DFT results

Task: estimate the DFT-r2SCAN result for Ti6CoSe2 (P-62m).
Answer: C_abs/V of a small sphere in water (400–700 nm) 13 μm²/μm³ and C_abs/V of a small sphere in water (700–1350 nm) 3.8 μm²/μm³